crystal	symmetry	case	method	remark	result
YHBrI	P-3m1	sheet, 1 layer	r2SCAN+rVV10	-	hole mass (harmonic mean over directions) 2.307 m_e
Ti5NbIr6	Immm	-	MACE-MPA-0 (machine-learned potential)	without LO-TO splitting	top optical phonon 299 cm⁻¹
MnAu2Ag6	C2/m	(001) surface, 12.1 Å film	PBEsol+DMFT	-	largest lasting moment of a d shell in the paramagnet 3.878 μB; largest instantaneous moment of a d shell 3.945 μB
Cd4ZnSeTe4	I-4m2	Al substituting for Cd (next to 4 Te), 1 in 20	HSE06	-	theoretical widest gap near the Fermi level 1.407 eV; theoretical gap between filled and empty levels 0.000 eV